First-principles data

| formula | system | theory | remark | maximum Si-H bond length within the adsorbate [angstrom] | intramolecular Si–Si bond length of the adsorbed species [angstrom] |
|---|---|---|---|---|---|
| Si2H6 adsorbed on Mo(110) precovered with 2.3 (Cp) per nm² | 1.75 nm² cell | rev-vdW-DF2 | an adsorbed state may be short-lived; it may split as it lands | 1.52 | 2.35 |
| Si3H8 adsorbed on Si-terminated tetragonal WSi2(112) precovered with 4.0 N(CH3)2 per nm² | 1.24 nm² of surface per periodic cell | rev-vdW-DF2 | - | 1.50 | 2.35 |